We ran r2SCAN+rVV10 on LiSb4Te7 (P-3m1) (wavelength: 633, thickness: 10) and found that its yellowness (b*) is -1, its chroma C* is 1, its planar-surface αs is 43 %, its daylight transmittance at a film thickness of 10 nm is 10 %, its hyperbolic bandwidth is 0.00 eV and its reflectance difference between polarizations at 633 nm is 0 points.
We ran GGA-PBEsol on lanthanum indium antimonide (La2InSb4) (P-4m2) (wavelength: 555, thickness: 200) and found that its yellowness (b*) is 0.0, its chroma C* is 3, its planar-surface αs is 47 %, its daylight transmittance at a film thickness of 200 nm is 0.00 %, its hyperbolic bandwidth is 0.00 eV and its reflectance difference between polarizations at 555 nm is 3 points.